SnMgI4Br2, 2D sheet
functional: LDA
electron affinity: 5.61 eV

WSiC2 in P63mc, #186, (11-20)-oriented surface, 4.7 Å film
functional: GGA-PBE
mean distance to the nearest neighbour: 1.881 Å
distance between the film's outermost nuclei: 3.220 Å
shortest distance between two atoms: 1.823 Å